Nb3B2 (space group P4/mbm, tetragonal), W_Nb (6-fold site), substitution level 1/18 / AM05 / near-Fermi-level density of states (DOS, window half-width ≈ 0.4 eV): 0.305 states/eV per atom